We ran DFT (PBE) on Zn2NBr (space group #62) ((100) in-plane biaxial strain of +1.2%) and found that its cell volume per atom is 19.1 Å³ per atom. When Al3As2Sb (space group #8) (under biaxial strain of +3% in the (001) plane, other dimensions fixed) is calculated with DFT (r2SCAN) (remark: doubtful), the harmonic average of the effective mass of holes over crystal directions is 0.248 m₀. We ran SCAN on Zr3TiO8 (space group #115) (at a pressure of 10 GPa) and found that its theoretical direct gap Eg,dir is 2.795 eV. When Zr3Ge3N8 (space group C2) is calculated with HSE06@PBE, the theoretical direct gap Eg,dir is 2.891 eV. When AlSb (space group F-43m) (+3% biaxial strain in the (001) plane) is calculated with DFT (PBEsol), the strain energy is 12.59 meV atom⁻¹ and the mean in-plane stress σ∥ (positive = tensile) is 2.203 GPa. We ran rigid-ion Morse (force field) on MgZn3O4 (space group #8) ((001) in-plane biaxial strain of +1.5%) and found that its cell volume per atom is 11.9 Å³ per atom. When W4SSe7 (space group #156) ((0001) in-plane biaxial strain of +1%) is calculated with GFN1-xTB (tight binding), the strain energy is 2.397 meV atom⁻¹ and the mean in-plane stress σ∥ (positive = tensile) is 2.010 GPa. We ran MEAM (force field) on L10 CoNi (at a pressure of 10 GPa) and found that its lowest optical-branch frequency at the BZ center (negative for an imaginary mode) is 248.3 cm^-1. We ran SevenNet-0 (machine-learned potential) on Mn6AlGaC2 (space group P4/mmm) and found that its bulk elastic modulus is 147 GPa. When Sn2GeSi (space group #12) is calculated with DFT (PBE), the lattice parameter a is 14.20 Å, the b lattice parameter is 4.307 Å, the lattice constant c is 7.581 Å, the mass density is 4.915 g cm⁻³, the average nearest-neighbor distance ⟨dNN⟩ is 2.552 Å and the conventional unit cell angle β is 99.80 deg. We ran WC on L12 PdPt3 and found that its DOS near EF (about ±0.2 eV) is 1.732 states/eV per atom and its average Fermi velocity is 3.230 10⁵ m/s. We ran DFT (PBE) on alpha-titanium monoxide ((001) in-plane biaxial strain of -1%) (remark: doubtful: the average over energy may be far from the value at the Fermi level itself, and can even change the other way) and found that its DOS near EF (about ±0.2 eV) is 0.340 states/eV per atom. We ran PBE+U on Cs2CoSiO4 (space group #36) (moments aligned ferromagnetically) and found that its maximum local spin moment is 2.572 μ_B. We ran DFT (PBE) on W2MoGeSi5 (space group #8) (-3% strain along [010], no Poisson relaxation) and found that its average nearest-neighbor distance ⟨dNN⟩ is 2.580 Å, its d_min(Mo–first shell) is 2.574 Å and its maximum distance from Mo to its first-shell neighbors is 2.704 Å. We ran PET-OMat-S (machine-learned potential) on Zr2Mo5CrN8 (space group #10) and found that its bulk elastic modulus is 284 GPa. We ran PET-OMat-S (machine-learned potential) on PtFe (space group #221) (in the MnFe lattice) and found that its c11 is 345.2 GPa, its c12 is 639.3 GPa and its c44 is 330.2 GPa. When Cd3SeTe2 (space group I-4m2) (-2.4% uniaxial strain along [100]) is calculated with DFT (PBEsol), the effective mass of electrons is 0.05 m₀. When Cs2Au2Br3Cl3 (space group #42) is calculated with PBE+D3(BJ), the cell volume per atom is 32.3 Å³ per atom. We ran HSE06@PBE on a freestanding sheet of WMoO6 (uniaxial strain εyy = -1%, y in-plane and ⊥ shortest lattice vector) and found that its theoretical band gap is 2.62 eV. When GeSi3C3Sn (space group #156) (at a pressure of 2 GPa) is calculated with WC, the DOS near EF (about ±0.4 eV) is 0.158 states/eV per atom. When LiMgFeF6 (space group #163) is calculated with PBE+U, the maximum local spin moment is 4.430 μ_B. When ScNbGa2Sb2 (space group Amm2) is calculated with DFT (PBEsol), the cell volume per atom is 19.4 Å³ per atom. We ran DFT (PBE) on K2AgSbI6 (space group #225) (at a pressure of 2 GPa) and found that its cell volume per atom is 39.9 Å³ per atom. When In2Ga3P2As3 (space group #44) (at a pressure of 4 GPa) is calculated with DFT (PBEsol), the effective mass of electrons is 0.05 m₀.